Q: What does PBEsol on HSE06 geometries give for a pair made of an Y atom occupying a Zr lattice site and a H interstitial defect (Y_Zr–H_i) in ordered Hf0.5Zr0.5O2 (Pc) (polar orthorhombic phase, Hf and Zr in alternate (001) planes, charge +1, spin 1/2, about C1 symmetry, nucleus: Zr with 7 O at 2.07 to 2.20 Å and 1 H at 2.43 Å, 3.2 Å from the atom with the most spin) (remark: a lower, rearranged state exists; the isotropic part is numerically unsure by about 3 MHz; the isotropic part lacks core polarization)?
A: The isotropic ⁹¹Zr HFCC is 2.26 MHz.